DFT results

When Ta_Ti in ZrTi2Te6 in P-31m (1 out of 6) is calculated with LDA, the density of states within about 0.4 eV of the Fermi energy is 0.527 states/eV per atom.
We ran HSE06 on the (11-20) surface of KAsSeO6 in P312 (7.3 Å film) and found that its ionization energy is 8.40 eV.
We ran PBEsol on Ag2In2Se3S in Pc and found that its V/N is 26.4 A^3/atom.
We ran PBEsol on BaPdCuGa in R3m and found that its V/N is 22.6 A^3/atom.
We ran PBEsol on ScIn3AlN5 in Imm2 and found that its V/N is 14.1 A^3/atom.
We ran mBEEF on Y2Al in Pnma and found that its density of states within about 0.4 eV of the Fermi energy is 0.810 states/eV per atom.
We ran MACE-MPA-0 (machine-learned potential) on Ba2ZrMnO6 in Fm-3m (remark: not the ground state) and found that its VRH Poisson's ratio is 0.255, its polycrystalline longitudinal sound velocity is 6.141 km/s, its polycrystalline shear wave velocity is 3.523 km/s and its elastic Debye temperature θD is 485.7 K.
When a sheet of matlockite-type BiOBr (1 ML) is calculated with PET-MAD-S 1.6+D3(BJ) (machine-learned potential), the cleavage energy is 0.34 J/m^2.
We ran EV93 on the (100) surface of FeAsTe in P21/c (11.2 Å film) and found that its EA is 4.25 eV.
We ran r2SCAN+rVV10 on the (001) surface of CoPd2 in I4/mmm (5.5 Å thick) (remark: doubtful: it includes the strain energy of another functional's geometry) and found that its surface energy per unit area is 1.74 J/m^2.
When the (110) surface of Sc2Pd2Ge3 in Cmcm (7.8 Å thick) is calculated with LDA (remark: doubtful: it includes the strain energy of another functional's geometry), the surface energy per unit area is 1.55 J/m^2.
When LaScTa2O8 in P2 is calculated with RPA@r2SCAN, the E_f is -3.39 eV per atom.
We ran MACE-MPA-0 (machine-learned potential) on BaIn2Ir4Sn4 in I-42m and found that its elastic modulus C44 is 53.23 GPa, its VRH Poisson's ratio is 0.303, its polycrystalline longitudinal sound velocity is 4.059 km/s, its polycrystalline shear wave velocity is 2.159 km/s and its elastic Debye temperature θD is 253.8 K.
We ran r2SCAN on Chevrel phase CaMo6S8 and found that its unit-cell edge length a is 9.245 Å and its lattice parameter c is 11.37 Å. When it is measured, a = 9.19, c = 11.29 Å (rhombohedral, hexagonal axes).
We ran HSE06 on Ir2Rh3 in P21/m (remark: doubtful: it includes the strain energy of another functional's geometry) and found that its E_f is -0.01 eV per atom.
When Ca4PoTe3 in Pm-3m is calculated with HSE06 (remark: doubtful: the differences between the cells may be largely numerical noise or rounding), the incompressibility is 39 GPa.
When neutral V_Al in Ag6Al in R-3 (28-atom cell, Al-rich growth conditions) is calculated with HSE06 (remark: doubtful: it includes the strain energy of another functional's geometry), the ΔEf is 1.15 eV.
We ran HSE06 on the (100) surface of Ba2SrAg in Pnma (12.7 Å thick) and found that its calculated VBM–CBM gap is 0.00 eV.
We ran PBEsol on the (100) surface of SrPt2ZnGe in I-4m2 (4.3 Å film) and found that its density of states within about 0.2 eV of the Fermi energy is 0.480 states/eV per atom.
We ran MACE-MPA-0 (machine-learned potential) on TiCr5Si2 in P-4m2 and found that its polycrystalline shear wave velocity is 4.396 km/s and its elastic Debye temperature θD is 636.1 K.
We ran OFR2 on ZrCo2Zn in P4/mmm and found that its density of states within about 0.4 eV of the Fermi energy is 0.335 states/eV per atom.
We ran r2SCAN on Hf2PdNiSi2 in R3m and found that its V/N is 17.1 A^3/atom.
We ran r2SCAN+SOC on RhAg8 in I4/mmm and found that its calculated VBM–CBM gap is 0.00 eV.
We ran r2SCAN on the (110) surface of HgSb2 in I41/amd (8.2 Å thick) and found that its average nearest-neighbor distance is 2.820 Å, its film thickness (nucleus to nucleus) is 7.910 Å and its minimum interatomic distance is 2.816 Å.
We ran r2SCAN on Pt3NiAl4 in P4/mmm and found that its unit-cell edge length a is 5.982 Å, its lattice parameter c is 3.080 Å, its mass per unit volume is 11.33 g cm⁻³, its average nearest-neighbor distance is 2.583 Å and its average bond length from Pt to its 8 closest atoms is 2.640 Å.
We ran HSE06 on Ge_Sb in Na2ScSbSe4 in P2/m (1 out of 4) and found that its calculated largest eigenvalue gap in the neighborhood of the Fermi level is 1.747 eV and its calculated highest occupied to lowest unoccupied eigenvalue gap is 0.000 eV.
We ran MACE-MPA-0 (machine-learned potential) on neutral S_i in Nb6InS8 in P3 (30-atom cell, μi = μi(pure element)) and found that its ΔEf is 1.07 eV.
We ran PBEsol on CaMg4Ag2 in P42/mnm and found that its density of states within about 0.4 eV of the Fermi energy is 0.429 states/eV per atom, its GH is 23.01 GPa, its modulus of elasticity (Hill average) is 59.25 GPa, its elastic modulus C11 is 62.81 GPa, its elastic modulus C12 is 32.92 GPa and its elastic modulus C13 is 38.64 GPa.
When Ga4Al2AsSb5 in Cm is calculated with PBEsol, the V/N is 27.8 A^3/atom.
When Zn_Ag (site 2 of 2) in Mg4Ag3Ga in P4/mmm (1 out of 12) is calculated with r2SCAN (remark: doubtful: the k-mesh, or the interpolation on it, may be too coarse), the unit-cell edge length a is 3.311 Å and the lattice parameter c is 13.21 Å.
We ran PBEsol on Fe_Al (14-fold site) in RhPtNiAl3 in P4mm (doped with 16.7% iron) and found that its unit-cell edge length a is 2.918 Å, its lattice parameter c is 9.159 Å, its average distance from the impurity site to the 14 nearest atoms is 2.692 Å and its ΔV_atom/V_atom is -0.604 %.
When neutral V_Al (site 1 of 5) in Al5P4As in Cm (50-atom cell, μi = μi(pure element)) is calculated with PBEsol, the ΔEf is 4.51 eV.